Calculated properties

Within ωB97M-V/SMD//B3LYP-D4, the second transition state in the aqueous cleavage of the B-O bond of B(OH)2-OSi(OH)3 (a cluster model of borosilicate glass) by OH⁻ (no further explicit waters, etchant at 1 mol/L, associative path; at this point: B-O breaks) is found to have a B-O Wiberg bond order (bond to the leaving group) of 0.21, an IAO atomic charge at the B centre of 0.94 e and an IAO charge on the leaving O of -1.14 e.